DFT results

Within DFT (PBEsol), VMoGe4 [C2/m] is found to have a bulk modulus of 163 GPa.
rhombohedral lithium zirconium iodide Li₂ZrI₆ [R3̄, no. 148] was studied in r²SCAN+rVV10+SOC, where its calculated bandgap equals 1.66 eV.
tetragonal Ag₄Au₂NbS₈Ta [P4̄m2, no. 115] (under biaxial strain of -1% in the (001) plane) was studied in RS-DDH, where its calculated bandgap equals 2.62 eV.
monoclinic Au₂CaS₃SnTe [Cm, no. 8] was studied in HSE06 hybrid DFT, where its calculated bandgap equals 1.59 eV.
Within r²SCAN+D3(BJ), monoclinic Br₃ClSn [Cc, no. 9] is found to have a mean bond length between the Sn site and its 6 nearest neighbours of 2.619 Å.
TaZrCrRu [P4mm] (on the lattice of TaNbCrRu) was studied in DFT-LDA, where its magnetic moment equals 0.08 μ_B/atom.
half-Heusler LiPZn (under biaxial strain of -2% in the (111) plane) was studied in DD-RSH-CAM, where its calculated direct band gap equals 2.728 eV.
Within PBEsol+U, AlVO4 [F-43m] (remark: without LO-TO splitting) is found to have a top zone-centre optical mode of 1032 cm^-1.